First-principles data

Q: What does HSE06 give for the point defect Ru<sub>Ge</sub> in Ge (at the measured lattice, charge -1, spin 1/2, about C3v symmetry, nucleus: Ge with 4 Ge at 2.44 to 2.45 Å, 10.16 Å from the atom with the most spin, mean of 3 alike) (remark: sensitive to the k-mesh; the isotropic part lacks core polarization)?
A: The ⁷³Ge principal hyperfine coupling constant of smallest magnitude is -9.49 MHz, the ⁷³Ge principal hyperfine coupling constant of intermediate magnitude is -9.60 MHz and the largest-magnitude principal value of the ⁷³Ge hyperfine tensor is -10.4 MHz.

Q: What does HSE06 give for the point defect Mn<sub>Ge</sub> in rutile GeO<sub>2</sub> (charge 0, spin 3/2, about D2h symmetry, nucleus: Ge with 6 O at 1.87 to 1.91 Å, 3.43 Å from the atom with the most spin, mean of 4 alike) (remark: the isotropic part lacks core polarization)?
A: The ⁷³Ge principal hyperfine coupling constant of smallest magnitude is -0.81 MHz, the ⁷³Ge principal hyperfine coupling constant of intermediate magnitude is -0.81 MHz and the largest-magnitude principal value of the ⁷³Ge hyperfine tensor is -1.08 MHz.